compound, case, theory, remark, result
"a-Si₂N₂O terminated by NH₂ (1.7 nm⁻²), OH (3.4 nm⁻²) and NH (3.4 nm⁻²)", "surface N atom (bonded to 2 H and Si, and to Zr of the adsorbate; level with the adsorbate-free surface's top heavy atom; one of 2 alike) beside intact adsorbed ZrCl4, surface coverage 0.85 nm⁻²", HSE06 ΔSCF on r²SCAN+rVV10 geometries, "its lab check passed, but had no case like this; one small patch, and a learned potential made the glass; the surface is metastable, as it has a lower form", "E_B(N 1s) (adsorbate-free surface E_vac = 0, calibrated to one experimental line) 404.42 eV; ΔE_B(N 1s) relative to the substrate line 2.15 eV"
SiFN(CH3)2 adsorbed on Si/Ti-terminated C54-TiSi2(131) (axes a < b < c), -, optB88-vdW//rev-vdW-DF2, the same calculation in rev-vdW-DF2 missed its lab check, "formation energy referenced to gas-phase CH₄, NH₃, SiH₄, HF and H₂ -1.66 eV"
reaction Co(iPr-dad)2* → Co(CH3CH(CH3)NCHCNCH(CH3)CH3)(iPr-dad)* + H* on Si-terminated CoSi2(111) precovered with 5.4 Cl per nm², "1.49 nm² cell, iPr-dad: 1,4-diisopropyl-1,4-diazabutadiene", r²SCAN+rVV10//rev-vdW-DF2, "the same calculation in rev-vdW-DF2 missed its lab check on clean surfaces' barriers; the barrier may be too high, as the path starts above the reactants' lowest state; any barrier to entering the layer is left out", apparent activation energy relative to the gas-phase reactant -0.70 eV
near-interfacial C_i defect in the SiO₂-on-4H-SiC(112̄0) structure, "a-SiO₂, distance to interface 2 = 4.6 Å, q = +2: bonds to 1 O + 1 Si, q = -2: bonds to 1 O + 2 Si", HISS, one site in one model; shallow levels aren't counted; includes a wider rearrangement of the stack; its rebonding leaves an atom further out short of a bond, stable charge state at the VBM of 4H-SiC 2 e; stable charge state for E_F at the 4H-SiC conduction band minimum -1 e